First-principles data

compound	symmetry	case	theory	remark	result
zinc-blende GeSi	F-43m	Cu on Ge's site, with the pure elements as reservoirs	HSE06	not checked against measurements	formation energy ΔEf with the Fermi level at the center of the bandgap 2.28 eV; favoured charge state with the Fermi energy at the middle of the band gap -1 e; charge-state -1 formation energy (EF at the VB maximum) 2.83 eV; charge-state -2 formation energy (EF at the VB maximum) 3.48 eV
ordered In0.75Al0.25As	No. 215	substitutional P on the In site, ordered alloy, chemical potentials referenced to the elemental phases	r2SCAN+rVV10 with HSE06 band edges	not checked against measurements	formation energy ΔEf with the Fermi level at the center of the bandgap 2.22 eV; favoured charge state with the Fermi energy at the middle of the band gap 2 e
indium gallium zinc oxide	No. 160	substitutional Sr on the In site, Δμi = 0 for all elements, relative to the elemental phases	r2SCAN with HSE06 band edges	not checked against measurements	formation energy ΔEf with the Fermi level at the center of the bandgap -0.44 eV; favoured charge state with the Fermi energy at the middle of the band gap -1 e
zinc-blende gallium(III) phosphide	No. 216	interstitial W, Δμi = 0 for all elements, relative to the elemental phases	rev-vdW-DF2 with HSE06 band edges	a lower state may be missing; not checked against measurements	formation energy ΔEf with the Fermi level at the center of the bandgap 4.87 eV; favoured charge state with the Fermi energy at the middle of the band gap 0.00 e
ZnTe	F-43m	Ge on Te's site, with the pure elements as reservoirs	HSE06	not checked against measurements	formation energy ΔEf with the Fermi level at the center of the bandgap 2.86 eV; favoured charge state with the Fermi energy at the middle of the band gap -1 e; charge-state +1 formation energy (EF at the VB maximum) 3.10 eV; charge-state 0 formation energy (EF at the VB maximum) 3.42 eV; charge-state -1 formation energy (EF at the VB maximum) 4.03 eV; charge-state -2 formation energy (EF at the VB maximum) 5.24 eV
1T-hafnium disulphide	-	substitutional Zr on the Hf site, Δμi = 0 for all elements, relative to the elemental phases	HSE06	a hybrid suits this metal reservoir poorly; not checked against measurements	formation energy ΔEf with the Fermi level at the center of the bandgap 0.04 eV; favoured charge state with the Fermi energy at the middle of the band gap 0.00 e; charge-state 0 formation energy (EF at the VB maximum) 0.04 eV
rutile magnesium fluoride	-	substitutional Sn on the Mg site, Δμi = 0 for all elements, relative to the elemental phases	HSE06	not checked against measurements	formation energy ΔEf with the Fermi level at the center of the bandgap 6.06 eV; favoured charge state with the Fermi energy at the middle of the band gap 0.00 e; charge-state +2 formation energy (EF at the VB maximum) -2.92 eV; charge-state +1 formation energy (EF at the VB maximum) 1.56 eV; charge-state 0 formation energy (EF at the VB maximum) 6.06 eV; charge-state -1 formation energy (EF at the VB maximum) 15.16 eV
paratellurite (tellurium dioxide)	-	interstitial H, Δμi = 0 for all elements, relative to the elemental phases	rev-vdW-DF2 with HSE06 band edges	not checked against measurements	formation energy ΔEf with the Fermi level at the center of the bandgap -0.27 eV; favoured charge state with the Fermi energy at the middle of the band gap 1 e
β-Si3N4	P63/m	Ir on Si's site, with the pure elements as reservoirs	r2SCAN with HSE06 band edges	not checked against measurements	formation energy ΔEf with the Fermi level at the center of the bandgap 7.94 eV; favoured charge state with the Fermi energy at the middle of the band gap 0.00 e
ordered In0.125Al0.875N	No. 8	substitutional Zr on the Al site, at the 4b lattice site of an ordered alloy, with 4 nitrogen neighbours averaging 1.90 Å from the site, atoms exchanged with the pure elemental phases	HSE06	a hybrid suits this metal reservoir poorly; not checked against measurements	formation energy ΔEf with the Fermi level at the center of the bandgap 0.19 eV; favoured charge state with the Fermi energy at the middle of the band gap 1 e; charge-state +1 formation energy (EF at the VB maximum) -2.09 eV; charge-state 0 formation energy (EF at the VB maximum) 2.14 eV
monoclinic hafnium dioxide	No. 14	interstitial Ti, Δμi = 0 for all elements, relative to the elemental phases	r2SCAN with HSE06 band edges	a lower state may be missing; an unsure finite-size correction; not checked against measurements	formation energy ΔEf with the Fermi level at the center of the bandgap 0.36 eV; favoured charge state with the Fermi energy at the middle of the band gap 3 e
wurtzite CdS	P63mc	interstitial Ti, with the pure elements as reservoirs	rev-vdW-DF2 with HSE06 band edges	a lower state may be missing; not checked against measurements	formation energy ΔEf with the Fermi level at the center of the bandgap 0.14 eV; favoured charge state with the Fermi energy at the middle of the band gap 2 e
c-boron arsenide	-	substitutional Al on the B site, Δμi = 0 for all elements, relative to the elemental phases	HSE06	not checked against measurements	formation energy ΔEf with the Fermi level at the center of the bandgap 1.01 eV; favoured charge state with the Fermi energy at the middle of the band gap 0.00 e; charge-state 0 formation energy (EF at the VB maximum) 1.01 eV
monoclinic arsenic(III) selenide	-	interstitial Zn, Δμi = 0 for all elements, relative to the elemental phases	HSE06	a lower state may be missing; not checked against measurements	formation energy ΔEf with the Fermi level at the center of the bandgap 0.34 eV; favoured charge state with the Fermi energy at the middle of the band gap 2 e; charge-state +2 formation energy (EF at the VB maximum) -1.71 eV; charge-state 0 formation energy (EF at the VB maximum) 0.80 eV
hexagonal lanthanum(III) oxide	No. 164	interstitial Mg, Δμi = 0 for all elements, relative to the elemental phases	r2SCAN with HSE06 band edges	a lower state may be missing; not checked against measurements	formation energy ΔEf with the Fermi level at the center of the bandgap 0.36 eV; favoured charge state with the Fermi energy at the middle of the band gap 2 e
ordered Sc0.125Al0.875N	No. 8	substitutional Si on the Al site, at the 4b lattice site of an ordered alloy, with 4 nitrogen neighbours averaging 1.89 Å from the site, atoms exchanged with the pure elemental phases	HSE06	a lower state may be missing; not checked against measurements	formation energy ΔEf with the Fermi level at the center of the bandgap 0.41 eV; favoured charge state with the Fermi energy at the middle of the band gap 1 e; charge-state +1 formation energy (EF at the VB maximum) -2.28 eV; charge-state 0 formation energy (EF at the VB maximum) 2.88 eV; charge-state -1 formation energy (EF at the VB maximum) 8.12 eV
diamond-cubic germanium	-	interstitial P, Δμi = 0 for all elements, relative to the elemental phases	r2SCAN with HSE06 band edges	an unsure finite-size correction; a lower state may be missing; not checked against measurements	formation energy ΔEf with the Fermi level at the center of the bandgap 3.52 eV; favoured charge state with the Fermi energy at the middle of the band gap 0.00 e
magnesia	No. 225	interstitial Ar, Δμi = 0 for all elements, relative to the elemental phases	rev-vdW-DF2 with HSE06 band edges	a lower state may be missing; not checked against measurements	formation energy ΔEf with the Fermi level at the center of the bandgap 12.37 eV; favoured charge state with the Fermi energy at the middle of the band gap 0.00 e
B1 lead sulphide	-	interstitial Ta, Δμi = 0 for all elements, relative to the elemental phases	rev-vdW-DF2 with HSE06 band edges	a lower state may be missing; an unsure finite-size correction; not checked against measurements	formation energy ΔEf with the Fermi level at the center of the bandgap 1.54 eV; favoured charge state with the Fermi energy at the middle of the band gap 5 e
ferroelectric LN	-	substitutional C on the Nb site, Δμi = 0 for all elements, relative to the elemental phases	rev-vdW-DF2 with HSE06 band edges	not checked against measurements	formation energy ΔEf with the Fermi level at the center of the bandgap 6.64 eV; favoured charge state with the Fermi energy at the middle of the band gap -1 e
cristobalite-like germanium diselenide	No. 122	interstitial B, Δμi = 0 for all elements, relative to the elemental phases	rev-vdW-DF2 with HSE06 band edges	a lower state may be missing; the guest may have taken a host atom's site; not checked against measurements	formation energy ΔEf with the Fermi level at the center of the bandgap 1.45 eV; favoured charge state with the Fermi energy at the middle of the band gap 1 e
trigonal yttrium oxyfluoride	-	substitutional S on the F site, Δμi = 0 for all elements, relative to the elemental phases	r2SCAN with HSE06 band edges	not checked against measurements	formation energy ΔEf with the Fermi level at the center of the bandgap 6.45 eV; favoured charge state with the Fermi energy at the middle of the band gap -1 e
α-aluminium oxide	No. 167	substitutional Ce on the Al site, Δμi = 0 for all elements, relative to the elemental phases	rev-vdW-DF2 with HSE06 band edges	not checked against measurements	formation energy ΔEf with the Fermi level at the center of the bandgap 3.19 eV; favoured charge state with the Fermi energy at the middle of the band gap 1 e
3C-silicon carbide	-	interstitial B, Δμi = 0 for all elements, relative to the elemental phases	rev-vdW-DF2 with HSE06 band edges	a lower state may be missing; an unsure finite-size correction; not checked against measurements	formation energy ΔEf with the Fermi level at the center of the bandgap 4.41 eV; favoured charge state with the Fermi energy at the middle of the band gap 3 e